Within optB88-vdW, Ga incorporated on the Cu sublattice in low-temperature orthorhombic lanthanum copper oxide (on 1 of 4 sublattice sites) (remark: doubtful: it includes the strain energy of another functional's geometry) is found to have a substitution energy E_sub of -2.03 eV.
Within optPBE-vdW, the (10-10) surface of MnCu4In (P63mc) (12.7 Å film) is found to have a near-Fermi-level density of states (DOS, window half-width ≈ 0.2 eV) of 0.413 states/eV per atom, a spin polarisation near the Fermi level of -15.21 % and a largest atomic spin magnetic moment of 3.849 μ_B.
Within B1WC, Ru incorporated on the Cd sublattice in rock-salt cadmium(II) selenide (doped with 3.7% ruthenium) is found to have a total spin moment per cell of 0.017 μ_B and a largest atomic spin magnetic moment of 0.020 μ_B.
Within DFT (PBEsol), a neutral Y-on-Al antisite in YCu3Al2 (P6/mmm) (54-atom cell) is found to have a near-Fermi-level density of states (DOS, window half-width ≈ 0.4 eV) of 0.449 states/eV per atom.